Simulation summary

[r2SCAN+rVV10] polar orthorhombic (Pca21) ZrO2 with Ti on 6.25% of the cation sites, in-plane cell vectors of the polar phase's (001) plane scaled by -3% biaxial strain, own orientation of lowest energy, one special quasi-random Zr30Ti2O64 cell (remark: not checked against measurements): calculated band gap (counting any defect levels) = 3.49 eV
[PBEsol ΔSCF on r2SCAN+rVV10 geometries] am-Al2O3 with a surface OH concentration of 7.2 per nm², Br atom (bonded to Si; Br-Si 2.40 Å; one of 2 alike) of intact adsorbed SiBr4, adsorption density 0.90 nm⁻² (remark: not checked against measurements; one small patch, and a learned potential made the glass; the surface is metastable, as it has a lower form; at best metastable, as a reacted form is lower): Br 3d5/2 core-level shift with respect to Si-bound Br in gaseous SiBr4 = -2.64 eV
[rev-vdW-DF2 on r2SCAN+rVV10 geometries] non-crystalline SiO2, one Kr atom, at the minimum-energy site of one simulation cell, centre 3.26 Å from the closest atom of the guest-free glass, closest contact Kr···O = 3.30 Å (remark: not checked against measurements; a learned potential made the glass): dissolution energy (referenced to the free gas, negative if favorable) = -0.27 eV
[transition-state theory on ωB97M-V//r2SCAN+rVV10] β-Si3N4(0001) with 6.0 OH/nm² and 6.0 NH/nm², MoO2Br2 adsorbed, 1.50 nm² surface unit cell (remark: not checked against measurements; the slab has a lower form): kB T² d ln k_des/dT for molecular desorption at 250 °C = 0.70 eV, log10[k_des,mol (s⁻¹)] at 150 °C = 9.6, log10[k_des,mol (s⁻¹)] at 250 °C = 11.2, log10[k_des,mol (s⁻¹)] at 350 °C = 12.3, log10[k_des,mol (s⁻¹)] at 450 °C = 13.1
[r2SCAN with half a core hole] amorphous InGaZnO4 (a-InGaZnO4), O atom (neighbours Ga at 1.88 Å (which has 4 O), Zn at 2.04 Å (4 O), In at 2.11 Å (5 O), Zn at 2.37 Å (4 O); 2.05 Å from the defect) at an O vacancy (charge +2; the missing O was bonded to 2 In and 2 Zn; nearest metals Zn at 2.1 Å, In at 2.3 Å, In at 2.4 Å, Zn at 2.6 Å and Ga at 3.2 Å) (remark: such values missed their lab check; a learned potential made the glass): chemical shift of the O K absorption edge onset vs. the same atom with the defect absent = -0.35 eV, E_centroid(with defect) − E_centroid(without defect) for the same atom's O K-edge absorption = -0.51 eV
[PBEsol] tetragonal (P42/nmc) ZrO2 co-doped with La on 6.25% and Ga on 6.25% of the cation sites, with compensating vacancies on 3.12% of the O sites, cell and ions relaxed to zero stress, single Zr28La2Ga2O62 SQS cell (remark: the same calculation in r2SCAN+rVV10 missed its lab check; the tetragonal cell is distorted, and is tetragonal only on average): one third of the trace of the static dielectric tensor at fixed strain = 33.3, minimum principal static dielectric constant (clamped, constant strain) = 27.5, middle principal static relative permittivity at fixed strain = 31.5, largest principal static relative permittivity ε^S = 41.0
[optB88-vdW//rev-vdW-DF2] *SiO → *O + *Si on Ru(0001), Si precoverage 15.7 atoms/nm², 1.02 nm² surface supercell (remark: not checked against measurements; the layer is metastable): reaction energy for separately adsorbed reactants and products = 0.27 eV
[rev-vdW-DF2] HCHO* → HCO* + H* on Ir(111) at a MeCp precoverage of 1.9 nm⁻², 1.61 nm² surface supercell (remark: this method missed its lab check on clean surfaces' barriers; any barrier to entering the layer is left out; the saddle is mainly another motion than the bond's breaking): transition-state level on the energy profile, with the gas-phase reactant as zero = -0.85 eV
[r2SCAN+rVV10] Si(111) with a full layer of H, one on each top Si atom, etch step (*Si)SiF3 + H(g) → *Si• + SiHF3(g) (H• breaking the last Si-Si back bond), surface unit cell of 1.15 nm²: ZPE(separated products) − ZPE(separated reactants) = 0.21 eV
[harmonic transition-state theory on RPBE//rev-vdW-DF2] Ta(HCl)(NH)Cl4* dissociation into Ta(NH)Cl4* + HCl* on the nitrogen-terminated (10-11) surface of ε-TaN (remark: a lower path, on which other bonds change too, may exist; a reactant or product has no intact minimum; further bonds break past the saddle): log10(kf/s⁻¹) at 200 °C = 5.2, log10(kf/s⁻¹) at 300 °C = 6.6, log10(kf/s⁻¹) at 400 °C = 7.5
[r2SCAN ΔSCF on r2SCAN+rVV10 geometries] bare (001) surface of C54-TiSi2, surface Ti atom (bonded to 8 Si, and to C of the adsorbate; level with the adsorbate-free surface's top heavy atom) beside reacted GaEt3 (split into C4H10Ga (on Si and Ti) and C2H5 (on Si and Ti)), adsorption density 0.64 nm⁻² (remark: its lab check passed, but had no case like this; the thin slab distorts; the surface is metastable, as it has a lower form; its calibration, in a metal, may not carry over; other products may be lower): Ti 2p3/2 core-level binding energy (CLBE, Fermi-level reference, aligned to one measured peak) = 453.75 eV
[PBEsol (partly with r2SCAN force constants) + T-matrix and Boltzmann transport] MgO (Fm-3m), Sb on Mg's site, charge +1, no free-carrier scattering, 1e20 defects/cm³ (remark: the same calculation in r2SCAN missed its lab check on dopants that give free carriers): average defect scattering rate of 2 THz phonons from mass contrast alone = 2.7 ns⁻¹, average defect scattering rate of 3 THz phonons from mass contrast alone = 39 ns⁻¹, average defect scattering rate of 4 THz phonons from mass contrast alone = 400 ns⁻¹, average defect scattering rate of 6 THz phonons from mass contrast alone = 62 ns⁻¹, average defect scattering rate of 8 THz phonons from mass contrast alone = 26 ns⁻¹, average defect scattering rate of 12 THz phonons from mass contrast alone = 20 ns⁻¹